Calculated properties

[ωB97X-D3(BJ)] gaseous As2H4, name: diarsane: net Hirshfeld charge on each AsH2 fragment = 0.00 e
[DD-PBE0 on HSE06 geometries] α-quartz SiO2 [P3221], Ir on Si's site, charge 0, spin 3/2, about C1 symmetry, nucleus: Si with 4 O at 1.61 to 1.62 Å, 3.18 Å from the atom with the most spin: N↑ − N↓ in the atom's Voronoi cell = 0.006 electrons
[PBE0-D3(BJ)/SMD//B3LYP-D4] wet-etch reaction in which H3PO4 in water breaks the Si-Si bond of silicon modeled as a SiH2(SiH3)-SiH3 cluster, 3 extra explicit H2O, [etchant] = 1 M, direct route, no adduct (remark: this method missed its lab check; the change with temperature is unreliable): common logarithm of the transition-state theory (TST) rate per bond per second in 1 molar etchant at 80 °C = -8.3, common logarithm of the transition-state theory (TST) rate per bond per second in 1 molar etchant at 160 °C = -6.2
[LAK on r2SCAN geometries] monoclinic β-Ga2O3 (C2/m) with 8.33% of the Ga atoms replaced by Nb (3.2×10²¹ cm⁻³), periodic supercell, dopant charge state q = 0, site next to 6 O, undoped r2SCAN cell parameters, site point group m, SOC not included (remark: not checked against measurements; dopant states pin the Fermi level, so the carrier count is an estimate): mean energy of the minority-spin Nb d level in the conduction band (above the valence band edge) = 6.17 eV, bottom of the minority-spin Nb d level in the conduction band (above the valence band edge) = 5.57 eV, top of the minority-spin Nb d level in the conduction band (above the valence band edge) = 6.71 eV, fractional occupation of the conduction-band Nb d level in the minority spin channel = 0.0 %, share on Nb of the minority-spin Nb d level in the conduction band = 66 %
[HSE06 on r2SCAN+rVV10 geometries] free-standing (110) slab of tetragonal (P42/nmc) Hf0.5Zr0.5O2 with 6 cation layers, indexed on a 3.6 × 3.6 × 5.2 Å cell, Hf and Zr in alternate planes, 1×2 cell, bare, held to its symmetry (remark: this method missed its lab check; keeps its phase only while its symmetry is held; the k-mesh can miss a band edge): ionisation potential from the bulk valence band maximum averaged over the two faces = 9.23 eV
[detailed balance with unit sticking on rev-vdW-DF2] CO adsorbed on the Al/Ni-terminated NiAl(110) surface (remark: this method missed its lab check on binding energies): log10 of the thermal desorption rate constant k_des in s⁻¹ at 200 °C = 2.6, log10 of the thermal desorption rate constant k_des in s⁻¹ at 300 °C = 4.9, log10 of the thermal desorption rate constant k_des in s⁻¹ at 400 °C = 6.4
[HSE06 (relaxed in HSE06)] oxygen interstitial (O_i) in low-density amorphous InGaZnO4, density 4.75 g/cc, at a site where it rests at charge 0 as a peroxide ion, with O bonded to Zn at 1.95 Å, In at 2.15 Å, and O bonded to Zn at 2.12 Å, In at 2.29 Å, In at 2.31 Å, Fermi level at the conduction band minimum, against ½O2 (remark: a learned potential made the glass; not checked against measurements, and a related check on crystals missed; one site in one model): energy required to form the defect in charge state -1 = 0.01 eV, energy required to form the defect in charge state -2 = -1.24 eV
[r2SCAN ΔSCF on r2SCAN+rVV10 geometries] bare Ir(111) slab, surface Ir atom (bonded to 9 Ir, and to C of the adsorbate; 0.1 Å above the adsorbate-free surface's top heavy atom; one of 2 alike) beside intact adsorbed CpH, adsorbed at a surface density of 0.98 × 10¹⁴ per cm² (remark: its lab check passed, but had no case like this): Ir 4f7/2 binding energy (referenced to the Fermi level, calibrated to one measured line) = 60.47 eV, Ir 4f7/2 relative binding energy (substrate line set to zero) = -0.33 eV, initial-state component of the Ir 4f7/2 binding energy shift with respect to the substrate line = -0.45 eV, Ir 4f7/2 final-state shift vs. the substrate line = 0.12 eV